crystal  system  method  remark  result
F/diamond(100), coverage 19.8 F nm⁻², adsorbed on the clean 2×1 reconstruction with symmetric dimers  removal of one surface atom as CF2(g), 1.01 nm² cell  rev-vdW-DF2//r²SCAN+rVV10  not checked against measurements; a rebuilt layer, which a real surface needn't reach; an upper bound; r2SCAN+rVV10's magnetism here may be an artefact; this coverage is unstable against its neighbours, or a lower structure was missed  ΔE_rem (minimum over sites found, any ligands supplied by the surface) 1.01 eV
amorphous InGaZnO4  O atom (bonded to 1 Ga and 3 Zn; 3.72 Å from the defect) at interstitial H (charge -1; as a hydroxyl; nearest metals Zn at 2.6 Å, Ga at 2.7 Å, In at 2.7 Å, Zn at 2.8 Å and Ga at 2.8 Å)  HSE06 on r²SCAN geometries  such values missed their lab check; a learned potential made the glass; metals trap two of the electrons, and in HSE06 such forms are almost never as stable as charge +1  ¹⁷O quadrupole coupling constant (C_Q) -3.46 MHz